r²SCAN, of the electrons alone, at long wavelengths predicts that KBr2Cl (P4/mmm, no. 123) has a double refraction of 1.086 and a real part of the refractive index of 1.879.